Calculated properties

crystal, case, functional, remark, result
Ru(Me-amd)2(CO)2 adsorbed on Ru(10-15) precovered with 10.6 B per nm², "1.69 nm² cell, Me-amd: N,N'-dimethylacetamidinate", rev-vdW-DF2, the surface itself rearranges; a bond is so stretched that an adsorbate may be little more than its pieces; the search may have missed a lower arrangement of the layer, longest carbon-nitrogen bond length in the adsorbate 1.47 Å; d_max(C-C) within the adsorbate 1.50 Å; longest carbon-oxygen bond length in the adsorbate 1.22 Å; intra-adsorbate Ru–C bond length 1.96 Å
Al(Me-amd)(C2H5) on the Al-terminated NiAl(100) slab, "Me-amd: N,N'-dimethylacetamidinate", rev-vdW-DF2, -, longest carbon-nitrogen bond length in the adsorbate 1.54 Å